First-principles data

1. beta-HgS, $\mathrm{Ta_{Hg}}$, on 1 of 16 sublattice sites: r²SCAN (remark: doubtful: two programs disagree under PBEsol) substitution energy -0.27 eV
2. ScNi$_{4}$Cu (space group #216), neutral $\mathrm{Cu_{Sc}}$, supercell of 24 atoms: OFR2 density of states within about 0.4 eV of the Fermi level 0.963 states/eV per atom
3. Ga$_{2}$SnI$_{6}$ (space group #146), nanosheet, 2-layer slab: r²SCAN+D3(BJ) ionization energy 5.98 eV
4. (11$\bar{2}$0)-oriented Ga$_{2}$Al$_{2}$NP$_{3}$ surface (space group #160), thickness t = 9.2 Å: mBEEF ionization energy 5.73 eV